| crystal | space group | functional | elastic constant (C44) [GPa] | elastic constant (C55) [GPa] | elastic constant (C66) [GPa] |
|---|---|---|---|---|---|
| Mg<sub>14</sub>CdZnO<sub>16</sub> | No. 47 | r2SCAN | 138 | 136 | 139 |